First-principles data

a 5-layer stack of BN in Ab Ca Ab Ca Ac stacking (stacking listed bottom to top, anions in uppercase) was studied in LDA (remark: not checked against measurements; the LDA lacks long-range dispersion), where its interlayer binding energy per interface equals 10.24 meV Å⁻².
Within r²SCAN+rVV10, Sc/Nb co-substituted Pca2₁ HfO2 (Sc on 12.5% of cation sites, Nb on 12.5% of cation sites) (zero external stress, one special quasi-random Hf24Sc4Nb4O64 cell, domain-wall-free switching with interchange of the spacer and polar layers) (remark: not checked against measurements) is found to have a ferroelectric switching barrier of 74.0 meV per formula unit, an energy of the polarization-reversed state with respect to the starting state, for a fixed dopant arrangement of 2.7 meV per formula unit and a spontaneous polarisation along c, taken as half the switched charge of 55.0 μC cm⁻².
The reaction Si-H* + SiCl4 → Si-SiCl3* + HCl on H/Si(110) (1 H on each first-layer Si) (1.25 nm² supercell) was studied in HSE06-D3(BJ)//r²SCAN+rVV10 (remark: r2SCAN+rVV10 missed its lab check on barriers), where its transition-state energy relative to the adsorbed state equals 2.73 eV and its transition-state energy relative to the separated reactants equals 2.31 eV.
Within r²SCAN+rVV10, the point defect La_{As} in alpha-As2Se3 (site 4e (3 × Se, mean bond length 2.42 Å)) is found to have a Q_Bader(La), q = +2 of 1.82 e and a Q_Bader(La), q = 0 of 1.80 e.
NEt3 adsorbed on hydroxylated anatase TiO2(001), with 4.7 terminal OH per nm² (coverage 0.78 × 10¹⁴ cm⁻², molecular state) was studied in r²SCAN+rVV10 (remark: the real surface's reconstruction is left out; at best metastable, as a reacted form is lower in r2SCAN+rVV10), where its shortest bond from adsorbate N to surface Ti equals 2.52 Å, its largest Δd(C-N) on adsorption equals 0.029 Å and its largest Δd(C-H) on adsorption equals -0.016 Å.
Within PBEsol, the P21/c monoclinic phase of HfO2 with Mg dopants at 6.25% of cation sites and charge-neutralizing O vacancies at 3.12% of sites (εxx = εyy = +2% referred to the polar phase's (001) plane, this phase's own lowest-energy orientation, one SQS realization, Hf30Mg2O62) (remark: not checked against measurements) is found to have a mean static k value at fixed strain of 17.5, a clamped out-of-plane static permittivity, with the long and twofold axes both in the film plane of 19.2, an orientationally averaged ε∞ of 4.80, a lowest principal clamped static permittivity ε^S of 15.2, an intermediate principal value of the clamped static dielectric tensor of 17.9 and a largest eigenvalue of the static dielectric tensor at fixed strain of 19.2.
Within PBEsol (partly with r²SCAN force constants) + T-matrix and Boltzmann transport, interstitial P in MgO [Fm-3m] (charge +3, no free-carrier scattering, 1e20 defects/cm³) (remark: the same calculation in r2SCAN missed its lab check on dopants that give free carriers; the defect's scattering is probably a little low) is found to have an average inverse relaxation time for phonon-defect scattering at 2 THz of 21 ns⁻¹, an average inverse relaxation time for phonon-defect scattering at 3 THz of 110 ns⁻¹, an average inverse relaxation time for phonon-defect scattering at 4 THz of 290 ns⁻¹, an average inverse relaxation time for phonon-defect scattering at 6 THz of 420 ns⁻¹, an average inverse relaxation time for phonon-defect scattering at 8 THz of 300 ns⁻¹ and an average inverse relaxation time for phonon-defect scattering at 12 THz of 350 ns⁻¹.
Within r²SCAN-D4//ωB97X-D3(BJ), gaseous OBr2 (name: oxygen dibromide) is found to have an IE_ad of 9.79 eV.
Within optB88-vdW//r²SCAN+rVV10, the reaction Si(nPr)(OMe)3 → SiC5H13O2* + CH2O* + H* (in which further bonds part too; Si(nPr)(OMe)3 = trimethoxy(propyl)silane) on bare Mo(110) (1.12 nm² cell) (remark: r2SCAN+rVV10 missed its lab check on barriers; the adsorbed molecule has a nearly broken bond) is found to have a transition-state energy relative to the adsorbed state of 0.47 eV.
Al(C2H5)3_ad on the NiAl(110) facet terminated by both Al and Ni and already bearing Cl adatoms at an areal density of 6.4 nm⁻² (surface cell area 0.94 nm²) was studied in RPBE//rev-vdW-DF2 (remark: the same calculation in rev-vdW-DF2 missed its lab check on clean surfaces; the layer rearranges into a higher form than its reference, and a lower one may exist; it may split as it lands; the search may have missed a lower arrangement of the layer; it binds differently on the clean surface), where its weakening of adsorption relative to the clean surface (positive if weaker) equals 0.43 eV.
Within LAK on r²SCAN geometries, a Ga atom (bonded to 4 O; 2.62 Å from the defect) at interstitial H (charge -1; as a hydroxyl; nearest metals Ga at 2.3 Å, In at 2.4 Å, Ga at 2.4 Å, Ga at 2.6 Å and In at 3.0 Å) in InGaZnO4 in the amorphous phase (remark: such values missed their lab check; a learned potential made the glass; metals trap two of the electrons, and in HSE06 such forms are almost never as stable as charge +1; includes a lasting rearrangement of the glass) is found to have a C_Q(⁷¹Ga) of 22.7 MHz.
One impact of a neutral 14 eV Ar atom on graphite cut parallel to the (0001) plane (projectile launched 45° from the normal, aimed to miss one top-layer carbon atom by 1.26 Å and another by 0.43 Å, 0 K substrate, taken when the projectile feels the strongest force) was studied in r2SCAN (remark: not checked against measurements; one trajectory, not a mean), where its PE vs. resting slab + distant projectile equals 4.43 eV.
Within PBEsol, t-ZrO2:Sc (P42/nmc) with 6.25% Sc on the cation sublattice and 1.56% charge-compensating V_O on the O sublattice (εxx = εyy = -1% referred to the polar phase's (001) plane, this phase's own lowest-energy orientation, one SQS realization, Zr30Sc2O63) (remark: not checked against measurements) is found to have an orientationally averaged ε∞ of 5.52.
Within PBE0-D3(BJ)//ωB97X-D3(BJ), gaseous 2-C4F8 (name: (E)-octafluoro-2-butene) is found to have an ionisation energy (vertical) of 11.31 eV and an IE_ad of 10.60 eV.
Within HSE06, interstitial H near the interface of orthorhombic Hf0.5Zr0.5O2(100) on amorphous SiO2 (2.8 Å into the amorphous SiO2 from interface 2, bonded to 1 O at charge +1, bonded to 1 Si + 1 Zr at charge -1) (remark: one site in one model; shallow levels aren't counted; its depth differs with its charge) is found to have an equilibrium defect charge state for EF at the orthorhombic Hf0.5Zr0.5O2 VBM of 1 e and a q_stable at EF = E_CBM of orthorhombic Hf0.5Zr0.5O2 of -1 e.
An O atom (bonded to 2 In and 1 Zn; 3.52 Å from the defect) at interstitial H (charge -1; as a hydroxyl; nearest metals Zn at 2.5 Å, Zn at 2.5 Å, In at 2.5 Å, Zn at 2.6 Å and Zn at 2.8 Å) in amorphous In-Zn oxide (In:Zn = 1:2) was studied in r2SCAN (remark: not checked against measurements; a learned potential made the glass; metals trap two of the electrons, and in HSE06 such forms are almost never as stable as charge +1; without the cell's charged background, about 0.2 eV higher per unit of positive charge; with the core hole its sign may differ), where its initial-state O 1s core-level binding energy shift relative to the O average in the defect-free film equals -0.36 eV and its initial-state ΔBE(O 1s) vs. the same atom without the defect equals -0.02 eV.
Within transition-state theory on ωB97M-V//r²SCAN+rVV10, the reaction NH2* → NH* + H* (decomposition of an adsorbed fragment; the group's H moves to a surface Si atom that is two bonds from its site) at two neighbouring top atoms (Si-NH2 and bare Si) on otherwise H-covered 4H-SiC(0001) (0.98 nm² cell) (remark: r2SCAN+rVV10 missed its lab check on barriers) is found to have a log10(k/s⁻¹) at 1100 °C of 6.2, a log10(k/s⁻¹) at 1350 °C of 7.2 and a log10(k/s⁻¹) at 1600 °C of 7.9.
polar orthorhombic ZrO2 (space group Pca2_1) with 12.5% of the cations replaced by Ta and 6.25% of the anions replaced by N (0 GPa, Zr28Ta4O60N4 quasirandom supercell, single configuration) was studied in r²SCAN+rVV10, where its average effective coordination number of Ta equals 6.5, its average bond length of Ta equals 2.065 Å, its average effective coordination number of Zr equals 6.7, its average bond length of Zr equals 2.148 Å, its average effective coordination number of O equals 3.3 and its average bond length of O equals 2.136 Å.
Within r²SCAN+rVV10, an inhibitor layer of pyrrole (bound by pyrrole + OH* → C4H4N* + H2O) on amorphous Al2O3 film surface with an areal OH density of 7.2/nm² (surface cell area 1.11 nm², 0.9 molecules nm⁻²) (remark: one patch of a glass that a learned potential made; sensitive to the site; the slab has a lower form; this layer may not form) is found to have a vdW surface coverage fraction of 0.24, a maximum pinhole diameter of 8.3 Å and a mean molecular height above the surface, measured to the topmost atom of 2.2 Å.
The point defect C_{Si} in beta-Si3N4 [P6_3/m, hexagonal] (charge -2, atom: C with 3 N at 1.51 to 1.53 Å and 1 Si at 1.94 Å, part of the defect) was studied in r²SCAN ΔSCF (remark: such values missed their lab check), where its C 1s BE shift referenced to the carbon-on-silicon defect with charge 0 equals -4.53 eV, its initial-state component of the C 1s XPS chemical shift, referenced to carbon substituting for silicon in the 0 charge state equals -4.50 eV and its final-state component of the C 1s CLS (vs. C_Si with q = 0) equals -0.03 eV.
calcium- and vanadium-codoped wurtzite AlN, with 4.17% and 2.08% of cation sites occupied, respectively (0 GPa, Al45Ca2VN48 quasirandom supercell, single configuration) was studied in PBEsol, where its static relative permittivity εr normal to c at constant strain equals 8.94 and its εzz (static, z ∥ c) at constant strain equals 10.76.
Within r2SCAN, the hcp Ru (21-31) twin grain boundary with N solute atoms (interstitially segregated, 3.21 solute atoms per square nanometre) is found to have a min. N-Ru interatomic distance, d_min of 1.95 Å, a QTAIM (Bader) atomic charge of the N solute of -1.00 e and a Δδn (normal expansion, relative to clean GB) of 0.15 Å.
Within transition-state theory on rev-vdW-DF2//r²SCAN+rVV10, the reaction O-H* + MoO2Cl2 → O-MoO2Cl* + HCl at a full inhibitor layer of dichlorodimethylsilane (bound by SiMe2Cl2 + H* → SiC2H6Cl* + HCl; 2.8 per nm²), less one molecule per cell, on amorphous SiO2 with 4.1 OH per nm² (1.45 nm² cell, gas at 10 Pa) (remark: not checked against measurements; one patch of a glass that a learned potential made; the slab has a lower form; with estimated vibrations) is found to have an Arrhenius activation energy at 400 °C, relative to the adsorbed state of 0.88 eV, a log10(k/s⁻¹) from the adsorbed state at 400 °C of 6.6, a log10 of the back-reaction rate constant in s⁻¹ at 400 °C of 9.4 and a log10 of the reaction probability per surface collision at 400 °C of -7.3.
Within harmonic transition-state theory on RPBE//rev-vdW-DF2, CH3C(C)CH* → CH3C(C)C* + H* on Rh(111) is found to have a log10 kf(200 °C) in s⁻¹ of 5.8, a log10 kf(300 °C) in s⁻¹ of 7.1, a log10 kf(400 °C) in s⁻¹ of 8.0 and a log10(k_rev/s⁻¹) at 300 °C, per site at unit coverages of 8.5.
The point defect Li_{Zr} in monoclinic ZrO2 (total magnetic moment 1 μB for q = -2 and 0 μB for q = -3) was studied in r2SCAN (remark: one charge is never the lowest (negative U); the host also self-traps holes; from an extrapolated curve; such barriers missed their lab check, and real ones can be far lower), where its classical hole-capture energy barrier from the crossing of the configuration-coordinate curves, initial charge -3 equals 0.01 eV and its Marcus barrier height for hole trapping at the defect with charge -3 equals 0.04 eV.
Within CCSD(T) with measured sublimation enthalpies, the reaction Ni(Me-amd)2(g) → Ni(s) + 2 CH3NC(CH3)NCH2(g) + H2(g) (Me-amd: N,N'-dimethylacetamidinate) is found to have an enthalpy change of the reaction at 298 K of 1.85 eV.
Within r2SCAN, an In atom (neighbours O at 2.10, 2.15, 2.19, 2.23, 2.25 and 2.27 Å; nearest metal Ga at 2.99 Å; 4.2 Å from the defect) at an O vacancy (charge +1; the missing O was bonded to 4 In; nearest metals In at 2.1 Å, In at 2.1 Å, In at 2.4 Å, In at 2.4 Å and Ga at 3.8 Å) in indium gallium oxide (amorphous, 2 In per 1 Ga) (remark: a learned potential made the glass; it may ionize in a larger cell) is found to have a Ns↑ − Ns↓ in the atom's PAW sphere of 0.003 electrons, a l = 1 projected spin population in the atom's PAW augmentation sphere of 0.002 electrons and a local d spin magnetization in the PAW sphere of 0.001 electrons.
cubic rocksalt (B1) Al0.75Sc0.25N with 12.5% boron substitution on the cation sublattice (0 GPa, Al30Sc12B6N48 quasirandom supercell, single configuration) was studied in PBEsol (remark: not checked against measurements), where its unit-cell edge length a equals 4.188 Å.
Within r2SCAN, a Zn atom (bonded to 5 O; to 6 O without the defect; 2.84 Å from the defect) at an O vacancy holding two H (charge +2; as one H on metal and a hydroxyl; the missing O was bonded to 2 In and 2 Zn; nearest metals In at 2.2 Å, In at 2.6 Å, Zn at 2.7 Å, Zn at 3.0 Å and In at 3.8 Å) in In-Ga-Zn oxide (amorphous, 2:1:2 metal atomic ratio) (remark: such values missed their lab check; a learned potential made the glass; the structure isn't a minimum in HSE06) is found to have a ⁶⁷Zn quadrupole coupling C_Q (eQV_zz/h) of -30.0 MHz and an EFG asymmetry parameter η of 0.84.
the reaction SiI3CH3* → SiI2CH3* + I* on Si-terminated ZrSi2(021) (axes c < a < b) was studied in harmonic transition-state theory on rev-vdW-DF2 (remark: this method missed its lab check on barriers), where its log10 kf(200 °C) in s⁻¹ equals 11.7, its log10 kf(300 °C) in s⁻¹ equals 11.9, its log10 kf(400 °C) in s⁻¹ equals 12.0, its log10(k_rev/s⁻¹) at 300 °C, per site at unit coverages equals -3.7 and its log10 of the fraction of gas-phase collisions with the surface that lead to reaction at 300 °C equals 0.0.
Within transition-state theory on rev-vdW-DF2//r²SCAN+rVV10 (no better than guessing on published processes), the initial uptake of tetrakis(dimethylamido)hafnium after the inhibitor (dimethylamino)trimethylsilane (100 Pa; a layer with a one-molecule gap in each cell wherever it stays) on pair of bare W(110) and, as its reference, amorphous TiO2 with 4.1 OH/nm² (precursor partial pressure 10 Pa) (remark: this method missed its lab check on sticking probabilities; first steps on ideal surfaces, not a film's selectivity; one patch of a glass that a learned potential made; the limits are for a further step that takes 1 s or no time; this approach missed its lab check on selectivity; uptake on TiO2 may be too low; uptake on W(110) may be too high) is found to have a lower bound on the orders of magnitude by which uptake is faster on W(110) than on TiO2 at 150 °C of 0.0, a lower bound on the orders of magnitude by which uptake is faster on W(110) than on TiO2 at 250 °C of 0.0, a lower bound on the orders of magnitude by which uptake is faster on W(110) than on TiO2 at 350 °C of 0.0, an upper estimate of log10 of the uptake rate on W(110) relative to TiO2 at 150 °C of 2.5, an upper estimate of log10 of the uptake rate on W(110) relative to TiO2 at 250 °C of 3.9 and an upper estimate of log10 of the uptake rate on W(110) relative to TiO2 at 350 °C of 4.9.
Within transition-state theory on optB88-vdW//r²SCAN+rVV10, the reaction Hf(NMe2)4 → C8H23HfN4* + H* (by C-H scission; Hf(NMe2)4 = tetrakis(dimethylamido)hafnium) at a full inhibitor layer of 3-hexyne (bound by hexyne → C6H9* + ½ H2; 3.4 per nm²), less one molecule per cell, on bare W(110) surface (1.48 nm² slab cell, gas phase at 10 Pa) (remark: not checked against measurements; assumes that the H is carried off; with estimated vibrations) is found to have a common logarithm of the net per-site reaction rate in s⁻¹ at 150 °C, competition from other reactions ignored of -3.7, a common logarithm of the net per-site reaction rate in s⁻¹ at 250 °C, competition from other reactions ignored of -4.3 and a common logarithm of the net per-site reaction rate in s⁻¹ at 350 °C, competition from other reactions ignored of -4.7.